Simulation summary

According to HSE06, the (10-11) surface of SrMg2Cu2Sn2 in R-3m (11.5 Å film) has a vacuum work function of 4.1 eV. At the HSE12s level, the (11-20) facet of AlZn2Ba in R-3m (4.4 Å thick layer) shows a vacuum work function of 3.3 eV. According to r²SCAN+SOC, the (001) facet of RhMg2Ca8 in C2/m (6.7 Å thick layer) has a vacuum work function of 3.0 eV. According to HSE12s, the (010) facet of Al2GaCuIr2Ti3 in Amm2 (6.2 Å thick layer) has a vacuum work function of 4.6 eV. At the MS1 level, the (100) surface of MgZr2Sn in I4/mmm (6.5 Å film) shows a vacuum work function of 3.7 eV. According to HISS, the (110) surface of HfZr2Cu in P4/mmm (8.9 Å film) has a vacuum work function of 3.9 eV. At the HSE06 level, the (110) surface of TiIrPdCu in F-43m (8.5 Å film) (remark: doubtful: the cells may differ in a second way, such as a distortion that only some of them made, so their differences needn't come from the stated change) shows a vacuum work function of 4.5 eV. At the HSE06 level, the (010) facet of Al6RhIr5 in Cmmm (12.7 Å thick layer) shows a vacuum work function of 5.2 eV. According to HSE06, the (101) facet of Zn4PtHf5 in P4/mmm (6.5 Å thick layer) has a vacuum work function of 4.0 eV. According to HSE06, the (11-20) facet of Cu3NiSr2Si2 in P3m1 (10.2 Å thick layer) has a vacuum work function of 3.3 eV. At the r²SCAN+rVV10 level, the (010) facet of NiRhY3 in P2_1/m (7.9 Å thick layer) shows a vacuum work function of 3.1 eV. According to TM, the (110) facet of GaZnIr2 in P4/mmm (10.6 Å thick layer) has a vacuum work function of 5.1 eV. According to r²SCAN+SOC, the (100) facet of InZr2Mg in I4/mmm (10.9 Å thick layer) has a vacuum work function of 3.9 eV. According to rev-vdW-DF2, a slab model of the (11-20) surface of CuYP (thickness: approx. 8 Å, indexing: ordered cell) has a vacuum work function of 4.1 eV. According to r²SCAN+D3(BJ), the (001) facet of Sn6Ru4Sc in I-42m (14.6 Å thick layer) has a vacuum work function of 4.7 eV. According to HISS, the (100) facet of In2Pd4Ca in I4/mcm (7.9 Å thick layer) has a vacuum work function of 4.3 eV. At the r²SCAN+D3(BJ)-ATM level, the (101) surface of V5S4 in I4/m (8.8 Å film) shows a vacuum work function of 3.8 eV. At the r²SCAN level, Hg substituting for In (4-fold site) in a sheet of ZnIn2S4 (1 in 8) (remark: doubtful) shows a vacuum work function of 5.9 eV. According to optB88-vdW, the (100) facet of Ni5Co in Cmmm (10.4 Å thick layer) has a vacuum work function of 4.6 eV. According to HSE06, the (001) facet of orthorhombic CV2 (7.5 Å thick layer) has a vacuum work function of 3.2 eV. According to LDA, a slab model of the (001) surface of In2RhBa (with a thickness of about 8 Å) has a vacuum work function of 3.9 eV. At the MS-PBEl level, the (110) facet of AlAgPdHf in F-43m (11.4 Å thick layer) shows a vacuum work function of 4.1 eV. According to HSE06, the (11-20) facet of ordered Ta1.5Nb0.5CN in P-6m2 (6.0 Å thick layer) has a vacuum work function of 4.3 eV. At the HSE06 level, the (11-20) facet of Cu2NiCo in R3m (7.4 Å thick layer) (remark: doubtful) shows a vacuum work function of 4.2 eV. According to HSE12s, the (001) facet of In2PdSc in Cmcm (14.5 Å thick layer) has a vacuum work function of 4.0 eV. According to GGA-PBEsol, the (10-10) facet of GaCoY in P-62m (11.9 Å thick layer) has a vacuum work function of 3.1 eV. According to r²SCAN, the (110) facet of ZnNb2Hf2 in I4/mmm (7.0 Å thick layer) has a vacuum work function of 4.4 eV. At the GGA-PBEsol level, the (110) surface of Co2Pd2Ni in I4mm (3.7 Å film) shows a vacuum work function of 5.0 eV. At the mTASK level, the (110) facet of WYC2 in Pnma (4.3 Å thick layer) shows a vacuum work function of 3.0 eV. According to HSE06, the (010) facet of Rh2V in Pnma (8.1 Å thick layer) has a vacuum work function of 4.8 eV. According to GGA-PBEsol, the (010) facet of ordered Zr0.5Ti0.5PtSi in Pmc2_1 (7.4 Å thick layer) has a vacuum work function of 4.0 eV. At the r²SCAN level, a slab model of the (101) surface of InAg2Sr2 (~9 Å thick, indexed on the ordered crystal's axes, outermost Sr replaced by Ba) shows a vacuum work function of 2.3 eV.